a-InGaZnO4 obtained at a quenching rate of 270 K ps⁻¹, 16 O atoms (those within 4 Å of the defect) at an O vacancy holding two H (charge 0; as two H on metals; the missing O was bonded to 2 In and 1 Ga; nearest metals Ga at 1.8 Å, In at 2.3 Å, Zn at 2.8 Å, In at 2.9 Å and Zn at 3.5 Å) / r2SCAN (remark: not checked against measurements; a learned potential made the glass; includes a lasting rearrangement of the glass) / average initial-state O 1s core-level binding energy shift relative to the same atoms in the defect-free structure: -0.14 eV